IrI3/Ir(111) adsorption system by detailed balance with unit sticking on optB88-vdW//rev-vdW-DF2 (remark: the same calculation in rev-vdW-DF2 missed its lab check on binding energies) => log10 k_des (s⁻¹) at 200 °C -44.2, log10 k_des (s⁻¹) at 300 °C -33.3, log10 k_des (s⁻¹) at 400 °C -25.6
the reaction Mo(C6H6)* + O* → Mo* + cyclo[CH(O)CHCHCHCHCH]* on Mo(111) by RPBE//rev-vdW-DF2 (remark: the saddle is only one stage's, and another may be higher; DFT didn't follow the whole path) => reaction barrier referenced to the separately adsorbed reactants 2.33 eV
Cl on Ti sites of the (131) twin boundary in the C54 polymorph of TiSi₂, 2.74 nm⁻² solute, setting a < b < c by DFT (r2SCAN) (remark: the solute changed the boundary's structure) => closest Cl-Ti approach 2.37 Å, closest Cl-Si approach 2.45 Å, Cl solute Bader net charge -0.81 e, extra boundary-normal displacement of the grains compared with the clean boundary (positive = expansion) 0.34 Å
surface reaction H₂O(ads) + O(ads) → 2 OH(ads) on Co/Si-terminated CoSi(100) by harmonic transition-state theory on r2SCAN+rVV10//rev-vdW-DF2 (remark: the same calculation in rev-vdW-DF2 missed its lab check on barriers; the energy of spin polarization is rev-vdW-DF2's; the slab's lower magnetic state isn't used) => log10 kb (s⁻¹ per site, unit coverages) at 300 °C 6.8
gas-phase ion-pair formation e⁻ + BF3(thf) → BF2(thf)⁺ + F⁻ + e⁻, thf: tetrahydrofuran by PBE0-D3(BJ)//ωB97X-D3(BJ) (remark: not checked against measurements) => Eth (thermochemical, 0 K) 8.66 eV
hexagonal TaN (space group P6̄2m), interstitial hydrogen (Hᵢ) diffusion, highest-energy transition state of 3D migration, H neighboring 1 N, host N off-site by DFT (r2SCAN) => d_min(H-N) 1.04 Å, distance from H to the nearest ideal N lattice site (vacant) 0.88 Å, H hop length 3.54 Å
the gas-phase dissociative ionization e⁻ + GaH2(NMe2) → GaH2 + NMe2⁺ + 2 e⁻ by PBE0-D3(BJ)//ωB97X-D3(BJ) (remark: not checked against measurements; a ground state's spin is unsure; the ion is taken intact, though it has a lower isomer) => Eth (thermochemical, 0 K) 11.98 eV
the Σ13 (320)[001] symmetric tilt grain boundary in rutile SnO2 by DFT (r2SCAN) (remark: not checked against measurements; may depend on the cell's size) => grain-boundary energy, γGB 1.752 J m-2, grain-boundary free volume per unit area 0.07 Å
alpha-BeO, oxygen vacancy (V_O), in the q = 0 charge state by DFT (r2SCAN) (remark: such values missed their lab check) => initial-state O 1s core-level shift (CLS) in binding energy vs. pristine bulk, mean over 12 atoms 2.7 Å from the defect centre 0.03 eV
dissociation of an isolated SiCl(SH) molecule into Si(SH) and Cl⁻ upon capture of a free electron by CCSD(T)//ωB97X-D3(BJ) (remark: not checked against measurements) => Eth (thermochemical, 0 K) 0.78 eV
gas-phase dissociative ionization e⁻ + AlMe(OMe)2 → Al(OMe)2⁺ + CH3 + 2 e⁻ by ωB97M-V//ωB97X-D3(BJ) (remark: not checked against measurements) => Eth (thermochemical, 0 K) 10.43 eV
cubic BN (space group F4̄3m), coherent (111) twin boundary, rotation twin, repeat distance 36 Å along the normal by HSE06 on r2SCAN geometries (remark: not checked against measurements; a shift away from the gap comes only from the repetition) => calculated bandgap narrowing -0.045 eV, ΔEv relative to the perfect crystal 0.014 eV, conduction band offset relative to the perfect crystal (positive upward) 0.060 eV
amorphous 2:1:3 indium-gallium-zinc oxide, O atom (bonded to 1 In and 3 Zn; 2.96 Å from the defect) at interstitial H (charge +1; as a hydroxyl; nearest metals Zn at 2.3 Å, Zn at 2.3 Å, Zn at 2.7 Å, Zn at 2.7 Å and Ga at 2.8 Å) by LAK on r2SCAN geometries (remark: such values missed their lab check; a learned potential made the glass) => NQCC C_Q for ¹⁷O 2.49 MHz
HfF₄ adsorbed on OH-terminated amorphous HfO₂ (6.7 OH nm⁻²), molecular adsorbate, areal density 0.84 nm⁻² by r2SCAN+rVV10 (remark: one small patch, and a learned potential made the glass) => total Bader charge summed over the adsorbate atoms, net of nuclear charge -0.21 e, vacuum level shift upon adsorption 0.82 eV
a single S adatom on Ni(111) by RPBE (remark: the same calculation in r2SCAN+rVV10 missed its lab check on barriers) => hopping barrier along the easiest diffusion direction 0.265 eV
hexagonal VN (space group P6̄m2), vacancy-assisted cobalt migration, on the V sublattice, in a pair with one V vacancy by PBEsol on r2SCAN geometries (remark: not checked against measurements; activation energies built on it missed their lab check) => migration barrier within the (001) plane 2.30 eV, upper bound on the 3D migration barrier 2.98 eV, highest saddle-point energy for solute jumps, relative to the most stable solute–vacancy pair 2.07 eV
amorphous Ga2O3, O atom (bonded to 3 Ga; 3.88 Å from the defect) at interstitial H (charge -1; as a hydroxyl; nearest metals Ga at 2.5 Å, Ga at 2.5 Å, Ga at 2.8 Å, Ga at 3.0 Å and Ga at 3.0 Å) by HSE06 on r2SCAN geometries (remark: such values missed their lab check; a learned potential made the glass; metals trap two of the electrons, and in HSE06 such forms are almost never as stable as charge +1; includes a lasting rearrangement of the glass) => NQCC C_Q for ¹⁷O 7.10 MHz
the gas-phase dissociative ionization e⁻ + AcOMe → CH3CO + OCH3⁺ (rearranged) + 2 e⁻, parent molecule: methyl acetate by ωB97M-V//ωB97X-D3(BJ) => Eth (thermochemical, 0 K) 11.38 eV
Fe–Br pair (neutral atoms, isolated), lowest-energy state found, with respect to the isolated atoms by scalar-relativistic r2SCAN (remark: not checked against measurements) => two-body interaction energy at 2 Å separation -2.978 eV
aqueous-phase reaction of the HF₂⁻ anion with the cyclic silicon nitride cluster Si(OH)₂NH(SiH₂NH)₃ that breaks the Si–N bond of Si(OH)₂-NH, plus 3 explicit H2O, etchant conc. 1 M, proceeding associatively by PBE0-D3(BJ)/SMD//B3LYP-D4 (remark: this method missed its lab check; in ωB97M-V/SMD it lies below a neighboring minimum, so is no barrier from that side) => G_rel of the 3rd TS (Si-N bond-breaking step, T = 25 °C, zero at isolated reactants) 23.5 kJ/mol
the gas-phase reaction CH3CH2SH + Si(NH2)(OSiH3)3 → NH3 + Si(OSiH3)3(SCH2CH3), second reactant: a molecular model of an amino group on oxide; surface modeled: silicon oxynitride by r2SCAN-D4//ωB97X-D3(BJ) (remark: not checked against measurements) => enthalpy of reaction at 298 K 7.3 kJ/mol
the gas-phase reaction [GaH2Me]2 → 2 GaH2Me by a collision-limit estimate on CCSD(T)//PBE0-D3(BJ) (remark: not checked against measurements) => log₁₀ of the upper-bound high-pressure-limit rate coefficient in s⁻¹ at 200 °C 6.0, log₁₀ of the upper-bound high-pressure-limit rate coefficient in s⁻¹ at 300 °C 8.0, log₁₀ of the upper-bound high-pressure-limit rate coefficient in s⁻¹ at 400 °C 9.4
MgO, carbon replacing oxygen (C_O), charge +2, spin 1, about C2v symmetry, nucleus: C with 1 O at 1.39 Å and 4 Mg at 2.10 to 2.30 Å, part of the defect and with the most spin by DD-PBE0 on HSE06 geometries (remark: this charge is never the stable one) => isotropic HFCC for ¹³C 57.0 MHz, dipolar ¹³C hyperfine coupling constant T (A∥ = a_iso + 2T) -36.8 MHz, atomic spin population (Voronoi partitioning) 1.348 electrons
F⁻-induced Si–Si bond scission in the silicon model cluster Si(OH)F₂–SiH₃ in water, plus 3 explicit H2O, etchant conc. 1 M, proceeding associatively by ωB97M-V/C-PCM//B3LYP-D4 (remark: this method missed its lab check; the change with temperature is unreliable) => log10 of the per-bond transition state theory rate in s⁻¹ at 80 °C in 1 M etchant 3.0
Gd-doped polar orthorhombic HfO₂ (Pca2₁) with Gd on 6.25% of cation sites and charge-compensating vacancies on 1.56% of O sites, (111) film, +3% biaxial strain, Hf₃₀Gd₂O₆₃ SQS cell, single domain, axis 1 = long axis, axis 3 ∥ P (fluorite reference) by r2SCAN+rVV10 (remark: not checked against measurements) => stiffness matrix element C11 208 GPa, stiffness matrix element C22 346 GPa, stiffness matrix element C33 349 GPa, stiffness matrix element C23 89 GPa, stiffness matrix element C13 37 GPa, stiffness matrix element C12 59 GPa
the gas-phase ion-pair formation e⁻ + AlCl2(NH2) → AlCl2⁺ + NH2⁻ + e⁻ by ωB97M-V//ωB97X-D3(BJ) (remark: not checked against measurements) => Eth (thermochemical, 0 K) 11.70 eV
[Co(C₂O₄)(H₂O)₄] = [Co(C₂O₄)(OH)(H₂O)₃]⁻ + H⁺ in aqueous solution, ligand, in any protonation state: oxalate by LC-ωPBE-D3(BJ)/SMD//B3LYP-D4 with no outer waters and a literature proton hydration energy (remark: the same calculation in ωB97M-V/SMD missed its lab check; the method's mean absolute error on like measurements is 4.1 log units) => pK_a at 25 °C 13.1
antiparallel bilayer of PtS2 with its upper layer shifted 5/12 of the cell's long diagonal from AbC CbA stacking, at -4% biaxial strain, sites lettered from the bottom, anions in capitals, AbC AcB is at 1/3 by r2SCAN+rVV10 (remark: not checked against measurements) => E_tot − E_tot(AbC AcB stacking) 9.37 meV per unit cell, d_int (distance between the layers' facing atomic planes) 3.125 Å, electrostatic potential jump from the vacuum below to the vacuum above 48.7 mV
addition reaction MoO₂Cl₂ + H₂ → MoH(O)(OH)Cl₂ in the gas phase by CCSD(T)//ωB97X-D3(BJ) (remark: not checked against measurements; its basis overbinds saddles with such heavy atoms, so the barrier is probably too low) => enthalpy of activation at 298 K (singlet pathway, from separated reactants) 180.7 kJ/mol
a-Si₃N₄ surface bearing 4.3 NH₂ groups and 4.3 NH groups per nm², reaction [C2H3O2]* + Ru(EtCp)(NC4H4) → EtCp* + [C2H3O2]Ru(NC4H4) (Ru(EtCp)(NC4H4) = (ethylcyclopentadienyl)(pyrrolyl)ruthenium) at a full inhibitor layer of acetic acid (bound by AcOH + NH2* → C2H3O2* + NH3; 4.3 per nm²), less one molecule per cell,, in-plane cell area 1.16 nm², pressure of the gas 10 Pa by transition-state theory on ωB97M-V//r2SCAN+rVV10 (remark: not checked against measurements; from a constrained structure, not a true saddle; its edge-sharing tetrahedra may be unusually reactive; one patch of a glass that a learned potential made; the slab has a lower form; with estimated vibrations) => log10 of the rate constant from the adsorbed state in s⁻¹ at 250 °C -39.2
tetragonal NiLaSi (space group I4₁md), crystal structure from r2SCAN by DFT (r2SCAN) => Fermi velocity averaged over the Fermi surface 3.12 ×10⁵ m/s
clean Si0.5Ge0.5(001)-2×1, strained to the lattice of Si (−2.0%), reaction GeH4(g) → GeH3* + H* (dissociative adsorption) at the two atoms of one dimer (bare Si and bare Si), 2.36 nm² cell by transition-state theory on r2SCAN+rVV10 (remark: this method missed its lab check on barriers; one random arrangement of the alloy) => common logarithm of the barrier-crossing frequency per free site, in s⁻¹, from the gas at 1 Torr and 400 °C 2.6, common logarithm of the barrier-crossing frequency per free site, in s⁻¹, from the gas at 1 Torr and 600 °C 2.7, common logarithm of the barrier-crossing frequency per free site, in s⁻¹, from the gas at 1 Torr and 800 °C 2.8, common logarithm of the barrier-crossing frequency per free site, in s⁻¹, from the gas at 1 Torr and 1000 °C 3.0, log10 of the surface reaction rate constant in s⁻¹, starting from the adsorbed state, at 400 °C 8.6, log10 of the surface reaction rate constant in s⁻¹, starting from the adsorbed state, at 600 °C 9.5